[r²SCAN+rVV10 shifted to the HSE06 gap] Ge2S3Br2 [P-1, triclinic]: principal refractive index at 589 nm (8° from a) = 2.18, n(589 nm) at 35° from c = 2.19, principal refractive index at 589 nm (24° from b) = 2.19
[r²SCAN shifted to the HSE06 gap + spin-orbit coupling] FrBi(SO4)2 [R-3, rhombohedral]: refractive index at 589 nm (E ⊥ c) = 1.76, refractive index at 589 nm for light polarized along c = 1.77
[r²SCAN+U] sodium cobalt fluoride NaCo2F6 [C2/m, monoclinic]: formation energy per atom = -2.40 eV/atom
[r²SCAN+U+rVV10 shifted to the HSE06 gap] manganese vanadium chloride Mn3VCl8 [R-3m, rhombohedral]: refractive index at 589 nm (E ⊥ c) = 1.89, refractive index at 589 nm for light polarized along c = 1.82
[r²SCAN] lanthanum iron nitride La2FeN2 [I4/mmm, tetragonal]: bulk modulus B0 = 113 GPa
[r²SCAN] intermetallic CuAgIn2 [Imm2, orthorhombic]: 3d orbital population per Cu atom (occupied states) = 9.7, occupied Cu 3d band centre relative to EF = -3.47 eV, 4d orbital population per Ag atom (occupied states) = 9.8, occupied Ag 4d band centre relative to EF = -5.12 eV, 5s orbital population per In atom (occupied states) = 1.2, occupied In 5s band centre relative to EF = -5.78 eV
[r²SCAN] KAgRu2O8 [C2/m]: formation energy per atom = -0.92 eV/atom
[r²SCAN+rVV10] Ag3ZrBr2Cl6 [C2/m]: spectral width of the indefinite-permittivity range = 0.17 eV, absorptive part ε2 of the interband dielectric function averaged from 800 to 2500 nm = 1.9
[r²SCAN+rVV10] C2H8Cl2N4O2Zn [P-1, triclinic]: average atomic basin volume of zinc from Bader analysis = 11.7 Å³, average atomic basin volume of carbon from Bader analysis = 3.9 Å³, average atomic basin volume of oxygen from Bader analysis = 15.6 Å³, average atomic basin volume of nitrogen from Bader analysis = 16.3 Å³, average atomic basin volume of hydrogen from Bader analysis = 3.2 Å³, average atomic basin volume of chlorine from Bader analysis = 33.0 Å³
[r²SCAN] ordered Zr0.5Ti0.5Cr2 [P-3m1, trigonal]: PDOS(EF) of zirconium 4d orbitals per eV per atom of Zr = 0.32, PDOS(EF) of titanium 3d orbitals per eV per atom of Ti = 0.44, PDOS(EF) of chromium 3d orbitals per eV per atom of Cr = 0.63
[r²SCAN] Na3HoSi2O7 [P63/m, hexagonal]: silicon electric field gradient (Vzz) = 2.71 ×10²¹ V/m², electric field gradient asymmetry η at the silicon nucleus = 0.32
[r²SCAN+rVV10] TaNbCS2 [P3m1, trigonal]: unscreened plasma energy of the conduction electrons = 3.98 eV, smallest eigenvalue of the unscreened plasma frequency tensor = 1.09 eV, lowest volume plasmon energy Ep = 7.13 eV, total solar absorptance of an opaque surface = 52 %, visible light transmittance of a 10 nm film = 50 %, spectral width of the indefinite-permittivity range = 0.98 eV
[r²SCAN] intermetallic Zr2NbCu [P4/mmm, tetragonal]: zirconium electric field gradient (Vzz) = 6.51 ×10²¹ V/m², electric field gradient asymmetry η at the zirconium nucleus = 0.00, magnitude of the Zr quadrupole coupling constant = 27.7 MHz, highest ν_NQR(Zr) = 8.31 MHz, niobium electric field gradient (Vzz) = 7.44 ×10²¹ V/m², electric field gradient asymmetry η at the niobium nucleus = 0.00
[r²SCAN] lanthanum iron germanide La2Fe3Ge5 [C2/m, monoclinic]: average Bader charge of La = 1.45 e, average Bader charge of Fe = 0.03 e, average Bader charge of Ge = -0.60 e
[r²SCAN] LaY2Pt4 [Immm] (remark: metallic, and in good metals electrons carry most of the heat): ratio of bulk to shear moduli (K/G) = 4.35, longitudinal wave velocity = 3.60 km/s, vt = 1.51 km/s, average sound speed v_avg = 1.71 km/s, Debye temp. = 180 K, κL,min = 0.46 W/(m·K)
[r²SCAN+rVV10] C16H14N4NiO6S4 [P-1, triclinic]: 3d orbital population per Ni atom (occupied states) = 8.8, VBM-referenced center of mass of the occupied Ni 3d partial DOS = -1.08 eV, 2p orbital population per C atom (occupied states) = 2.3, VBM-referenced center of mass of the occupied C 2p partial DOS = -6.51 eV, 2p orbital population per O atom (occupied states) = 4.6, VBM-referenced center of mass of the occupied O 2p partial DOS = -4.58 eV
[r²SCAN] Sr5O(AsO4)3 [P63/m]: 4s orbital population per As atom (occupied states) = 0.5, VBM-referenced center of mass of the occupied As 4s partial DOS = -7.42 eV, 4p orbital population per As atom (occupied states) = 1.2, VBM-referenced center of mass of the occupied As 4p partial DOS = -3.99 eV, 2p orbital population per O atom (occupied states) = 5.1, VBM-referenced center of mass of the occupied O 2p partial DOS = -1.64 eV
[r²SCAN] Sr2NiAuSn4 [Amm2]: nickel electric field gradient (Vzz) = -2.40 ×10²¹ V/m², electric field gradient asymmetry η at the nickel nucleus = 0.92, magnitude of the Ni quadrupole coupling constant = 9.40 MHz, highest ν_NQR(Ni) = 5.32 MHz
[r²SCAN+rVV10] Ag3ThI2Cl6 [C2/m]: total spin magnetization with SOC = 0.00 μB per formula unit
[r²SCAN] chromium palladium telluride CrPd9Te2 [P4/mmm, tetragonal]: closest Cr–Pd contact distance = 2.77 Å, nearest-neighbour spacing d(Pd–Pd) = 2.77 Å, closest Pd–Te contact distance = 2.80 Å
[r²SCAN+rVV10] barium palladium tin antimonide Ba2Pd3SnSb4 [P-4m2, tetragonal]: g(EF) = 0.33 per eV per atom
[r²SCAN] intermetallic Pd15In4Bi [P4/mmm, tetragonal]: unscreened plasma energy of the conduction electrons = 3.49 eV, smallest eigenvalue of the unscreened plasma frequency tensor = 2.88 eV, −ε′/ε″ (633 nm) = 0.29, total solar absorptance of an opaque surface = 36 %, visible light transmittance of a 10 nm film = 18 %, spectral width of the indefinite-permittivity range = 0.00 eV
[r²SCAN+rVV10] Rb2CdAsH [P21/m, monoclinic]: DOS effective mass md* of the conduction band = 0.59 m₀, effective DOS Nc (T = 300 K) = 1.1e+19 cm^-3, energy separation to the next conduction band = 0.34 eV, effective mass of holes = 2.3 m₀, m*_DOS,h = 6.5 m₀, effective density of states at the valence band edge at 300 K = 4.1e+20 cm^-3
[r²SCAN] VCrMnGa [F-43m]: closest Cr–Ga contact distance = 2.57 Å, closest V–Cr contact distance = 2.57 Å, closest V–Mn contact distance = 2.57 Å
[HSE] cobalt platinum oxide CoPt3O6 [Cmmm, orthorhombic]: maximum absolute local magnetic moment on Co (atomic-sphere integration) = 2.68 μ_B
[r²SCAN] titanium niobium sulfide Ti4NbS8 [R-3m, rhombohedral]: bulk modulus B0 = 86 GPa
[r²SCAN] potassium calcium magnesium fluoride K3CaMg2F9 [P-3m1, trigonal]: hole effective mass in the ab plane = 4.4 m₀, hole effective mass along c = 5.0 m₀
[r²SCAN] intermetallic Y5Rh2In4 [Pbam, orthorhombic]: closest Y–Rh contact distance = 2.77 Å, closest Rh–In contact distance = 2.90 Å, closest Y–In contact distance = 3.19 Å
[r²SCAN] intermetallic CaPd6Pt6 [Immm, orthorhombic]: ε1 at 633 nm = -13, imaginary dielectric function ε2(633 nm) = 18
[r²SCAN] intermetallic VCrNiPt [Pmmm, orthorhombic]: net magnetic moment μ = 0.37 μ_B/atom
[r²SCAN] intermetallic Ca2MgPt2Sn3 [Cm, monoclinic]: product of resistivity and electron mean free path along the least favourable axis = 30.7 ×10⁻¹⁶ Ω m²
[r²SCAN] Pr2CBr [P63/mmc, hexagonal]: carbon electric field gradient (Vzz) = 0.59 ×10²¹ V/m², electric field gradient asymmetry η at the carbon nucleus = 0.00, bromine electric field gradient (Vzz) = 7.65 ×10²¹ V/m², electric field gradient asymmetry η at the bromine nucleus = 0.00, magnitude of the Br quadrupole coupling constant = 57.1 MHz, highest ν_NQR(Br) = 28.5 MHz